Simulation summary

MoSi2-type Ti₂Pd was studied in PBEsol, where its lowest optical phonon frequency at Γ (imaginary shown as negative) equals 157.1 cm⁻¹, its 300 K lattice-scattering resistivity in the basal plane equals 13.75 micro-ohm cm, its e-ph resistivity at 300 K (I ∥ c) equals 17.86 micro-ohm cm, its total EPC strength λ equals 0.284 and its electron mean free path at 300 K equals 8.048 nm.
CdAlSiN₃ in P2₁, no. 4 was studied in M11, where its calculated energy gap equals 8.70 eV.
Within AM05, Rb₃AuBr₂ in I4/mmm, no. 139 is found to have a cell volume per atom of 42.9 Å3/atom.
Pb₅C₄Ge in I4̄m2, no. 119 (+0.5% (001) biaxial strain) was studied in r2SCAN, where its lowest optical phonon frequency at Γ (imaginary shown as negative) equals 31.10 cm⁻¹.
Within r2SCAN, Y₃Co₂Ni in P4/mmm, no. 123 is found to have a lattice constant a of 3.389 Å, a cell parameter along the c axis of 10.09 Å, a calculated density of 6.349 g/cm^3, a mean nearest-neighbour distance of 2.917 Å and a mean nearest-neighbour (NN) distance of nickel for a coordination number of 8 of 2.927 Å.
Within r2SCAN, Sc₂ZnGeN₄ in I4̄, no. 82 (+2.4% (110) biaxial strain) is found to have a static dielectric constant κ of 12.1.
Within HSE06, YSn in Cmcm, no. 63 (remark: without LO-TO splitting) is found to have a maximum zone-center phonon frequency (no LO-TO splitting) of 179 cm⁻¹.
Within Stillinger-Weber (force field), ZnCd₄S₂Se₃ in R3m, no. 160 (-2% (0001) biaxial strain) is found to have a cell volume per atom of 24.7 Å3/atom.